Simulation summary

RuNiCu3 [I4mm], (110) surface, 5.3 Å film / LDA / work function 5.0 eV
HfGeSiN4 [P21/m] / PET-MAD-S 1.6 (machine-learned potential) / max. Γ phonon freq. (computed cell) 982.9 cm-1
Ba2ZrSnO6 [I4/m], V_O^0 center (site 2 of 2), supercell of 30 atoms / GGA-PBEsol / mean outward displacement of first-shell atoms from the defect site -0.040 angstrom / max. displacement of host atoms 0.267 angstrom
cubic gallium(III) antimonide, Ga_Sb^0 center, in the antimony-rich limit, using a cell of 32 atoms / rVV10 (remark: doubtful: it includes the strain energy of another functional's geometry) / E_f 0.7 eV
CuPt-ordered InAlP2 (11-20) surface [R3m], d_slab = 8.1 Å / GGA-PBE / γ_surf 0.7 J m⁻²
AlIn5N6 [P31m] / GGA-PBE / crystallographic density Dx 6.321 g/cc / average nearest-neighbor distance 2.062 angstrom / unit-cell parameter a 6.062 angstrom / unit cell dimension c 5.656 angstrom / average distance d_avg from In to the 4 nearest atoms 2.183 angstrom / average distance d_avg from Al to the 4 nearest atoms 1.927 angstrom
K2HgO2 (100) surface [I4/mmm], d_slab = 3.9 Å / revPBE+D3(BJ) (remark: doubtful: it includes the strain energy of another functional's geometry) / γ_surf 0.5 J m⁻²
CdNiO2 (11-20) surface [P3m1], d_slab = 4.9 Å / LDA / computed energy band gap 0.0 eV
NaTl-type LiGa, Ga_Li^0 center, supercell of 32 atoms / r²SCAN / electronic DOS in a window of about ±0.4 eV centered on the Fermi energy 0.145 states/eV per atom
GdYN2 [P4/mmm], (110) surface, 9.8 Å film / GGA-PBEsol / γ_surf 1.1 J m⁻²
HfNb2CN2 (001) surface [Immm], d_slab = 18.8 Å / GGA-PBE (remark: doubtful: it includes the strain energy of another functional's geometry) / γ_surf 2.0 J m⁻²
europous oxide [Fm-3m] / SevenNet-l3i5 (machine-learned potential) / E_f -2.8 eV atom⁻¹ [observed: formation enthalpy -592 kJ/mol, or -3.068 eV/atom (298 K)]
HfTi3O8 [Amm2], F_O center (site 5 of 6), dopant: F, 12.5% / LAK / net μ_spin per cell 1 μB / maximum local spin moment 0.450 μB
simple cubic germanium [Pm-3m], Sn_Ge center, 1-in-32 replacement / r²SCAN / electronic DOS in a window of about ±0.4 eV centered on the Fermi energy 0.439 states/eV per atom
RhCo (10-10) surface [R-3m], d_slab = 6.0 Å / GGA-PBEsol / average nearest-neighbor distance 2.462 angstrom / slab thickness between the outermost nuclei 5.066 angstrom / shortest interatomic distance d_min 2.374 angstrom
GeSi3 [P1], V_Ge^0 center (site 2 of 3), in the silicon-rich limit, using a cell of 24 atoms / GGA-PBEsol (remark: doubtful: the cell, or its vacuum, may be too small for this result) / E_f 2.9 eV